First-principles data

## dissociation of adsorbed Si₂H₆ into adsorbed SiH₃SiH₂ and H on Cl-covered, Si-terminated tetragonal WSi₂(112) (8.0 Cl nm⁻²), in-plane cell area 1.24 nm²
harmonic transition-state theory on r2SCAN+rVV10//rev-vdW-DF2 results
remark: the same calculation in rev-vdW-DF2 missed its lab check on clean surfaces' barriers; the surface itself rearranges; the layer has a lower arrangement that the search missed; the saddle has no imaginary mode on a rigid slab; may include a further rebuilding of the surface
log10(k_1/s⁻¹), forward step, T = 200 °C: 5.3
log10(k_1/s⁻¹), forward step, T = 300 °C: 6.1
log10(k_1/s⁻¹), forward step, T = 400 °C: 6.7

## amorphous InGaZnO_x (In/Ga/Zn molar ratio 1/4/1), O atom (bonded to 3 Ga; 2.70 Å from the defect) at interstitial H (charge -1; as a hydroxyl; nearest metals Ga at 2.5 Å, Zn at 2.5 Å, Ga at 2.5 Å, Ga at 2.5 Å and Ga at 2.7 Å)
r2SCAN results
remark: such values missed their lab check; a learned potential made the glass; metals trap two of the electrons, and in HSE06 such forms are almost never as stable as charge +1; includes a lasting rearrangement of the glass
NQCC C_Q for ¹⁷O: 5.45 MHz
quadrupole asymmetry parameter η: 0.43

## single Zn adatom at a densely packed step edge of Mo(110)
transition-state theory on r2SCAN+rVV10 results
remark: this method missed its lab check on barriers; the slab's magnetism may be an artefact
k_hop,down per path (T = 25 °C): 6400 s⁻¹
k_hop,down per path (T = 100 °C): 340000 s⁻¹
k_hop,down per path (T = 250 °C): 3.3e+07 s⁻¹
k_hop,down per path (T = 400 °C): 4.1e+08 s⁻¹

## low quartz (silica), Sn_Si-Zr_Si, spin-1/2 center with charge +1 and roughly C1 symmetry
PBEsol on HSE06 geometries results
total spin population on the O atoms: 1.02 electrons
total spin population on the Si atoms: 0.00 electrons
total spin population on the Sn atoms: -0.01 electrons
total spin population on the Zr atoms: -0.01 electrons

## amorphous indium-gallium oxide (2:1 In:Ga), O atom (bonded to 2 In and 1 Ga; 3.81 Å from the defect) at interstitial H (charge -1; as H on metal; nearest metals Ga at 1.6 Å, In at 2.1 Å, Ga at 3.0 Å, Ga at 3.1 Å and Ga at 3.4 Å)
r2SCAN results
remark: such values missed their lab check; a learned potential made the glass; usually not the lowest form at this charge
NQCC C_Q for ¹⁷O: 6.14 MHz
quadrupole asymmetry parameter η: 0.81

## interstitial H near the interface of HfSiO4 on Si(001), 0.2 Å into the amorphous HfSiO4 from interface 2, the lower (001) face of Si against HfSiO4, bonded to 1 O at charge +1, bonded to 1 Si at charge -1
TASK results
remark: one site in one model; its depth differs with its charge; the same calculation in HSE06 missed its lab check
effective correlation energy U_eff at charge state 0: 0.24 eV

## NiSi (nickel monosilicide) in Pnma, random substitution of nickel by niobium, concentration 24% on the nickel sublattice, 12.0 per 100 sites overall
PBEsol results
remark: the lattice partly rebuilt itself on relaxing; a cell changed shape, which a film might not allow; not fully relaxed
minimum interatomic distance r_min for Nb-Nb pairs: 2.66 angstrom
shortest Nb–Ni distance: 2.48 angstrom
shortest Nb–Si distance: 2.44 angstrom
minimum interatomic distance r_min for Ni-Ni pairs: 2.42 angstrom
shortest Ni–Si distance: 2.14 angstrom
minimum interatomic distance r_min for Si-Si pairs: 2.35 angstrom

## amorphous InGaZnO_x (In/Ga/Zn molar ratio 1/1/4), O atom (neighbours Zn at 1.92 Å (which has 4 O), In at 2.10 Å (4 O), In at 2.14 Å (5 O), Zn at 2.27 Å (5 O)), defect-free, melt-quenched sample 5, broadened by 1 eV, energy scale aligned to the experimental peak of ZnO
LAK with a full core hole on r2SCAN geometries results
remark: such values missed their lab check; a learned potential made the glass
X-ray absorption onset E_onset at the O K edge (0.25 Mb criterion): 531.76 eV
O K-edge XAS centroid (528–548 eV): 538.32 eV
oxygen K-edge absorption peak energy (1st of 4 peaks): 533.0 eV
energy of the 2nd of 4 maxima in the oxygen K-edge X-ray absorption spectrum: 535.6 eV
O K-edge XANES peak position (peak 3 of 4): 540.9 eV
O K-edge NEXAFS peak position (4th of 4): 545.6 eV

## Ta₂Si (ditantalum silicide) in I4/mcm, unsupported Ø 0.63 nm nanowire with [100] axial orientation, made, modeled as a periodic Ta₈Si₄ cell of 12 atoms
RPBE on rescaled r2SCAN geometries results
remark: not checked against measurements
E − E_bulk per atom at 0 K: 1.630 eV per atom
(E − E_bulk)/A at 0 K (A the nominal surface area): 2.52 J/m2

## planar-constrained hexagonal h-GaN with 8.33% of the cations replaced by Zn and 8.33% by Si, pinned to the wurtzite polymorph's (0001) surface mesh, biaxial in-plane strain of 0%, cation disorder from a single Ga₄₀Zn₄Si₄N₄₈ SQS
HSE06 on r2SCAN+rVV10 geometries results
remark: not checked against measurements
energy relative to the wz film: 558.0 meV per formula unit

## Os-Al compound Os₂Al₃ in I4/mmm, unsupported Ø 1.18 nm nanowire with [110] axial orientation, made, modeled as a periodic Al₂₁Os₁₄ cell of 35 atoms
RPBE on rescaled r2SCAN geometries results
remark: partly reconstructed from the ideal cut; its moments gain little, and may vanish with more k-points
largest atomic moment, m_max: 0.55 μ_B
minimum atomic magnetic moment m_min (negative when opposite to the largest moment): 0.00 μ_B
summed site magnetic moments Σm_i per 35-atom cell: 1.01 μ_B

## (Ca, Ti)-codoped w-AlN with Ca on 8.33% and Ti on 8.33% of cation sites, (0001) epitaxial film, 0% biaxial strain, alloy modeled by one Al₄₀Ca₄Ti₄N₄₈ SQS, polarization reversal of 48 formula units along the lowest path found without constraints
PBEsol results
remark: not checked against measurements
switching barrier E_b: 78.5 meV per formula unit

## Ru in P63/mmc, C-O pair (interstitial C and interstitial O), 96-site supercell, 4.14 Å apart, sharing no host neighbours, C beside 6 Ru, O beside 4 Ru
RPBE on rescaled r2SCAN geometries results
remark: not checked against measurements; may not be converged with the cell's size
E_bind (> 0 attractive, < 0 repulsive): 0.025 eV

## ordered Ga₀.₅Al₀.₅Sb in P4̄m2, point defect Ir_Al, atomically ordered alloy
r2SCAN+rVV10 results
remark: this charge state isn't settled
Q_Bader(Ir), q = 0: -0.72 e
Q_Bader(Ir), q = -1: -0.78 e

## ordered Mg₀.₅Zn₀.₅Se in P4̄m2, point defect Na_Zn, atomically ordered alloy
DD-RSH-CAM results
remark: a lower state may be missing; this method missed its lab check
charge-state transition level (+1/-1) referenced to the VBM: 0.68 eV
charge-state transition level (+1/-1) under the CBM: 3.07 eV

## wurtzite AlN in P63mc, Se on N's site, charge 0, spin 1/2, about Cs symmetry, nucleus: Al with 4 N at 1.86 to 1.90 Å, 4.96 Å from the atom with the most spin, mean of 2 alike
HSE06 results
remark: the isotropic part lacks core polarization
principal ²⁷Al hyperfine coupling of smallest magnitude: 38.1 MHz
intermediate-magnitude principal value of the ²⁷Al hyperfine tensor: 38.2 MHz
²⁷Al principal hyperfine constant A_ii (largest in magnitude): 42.8 MHz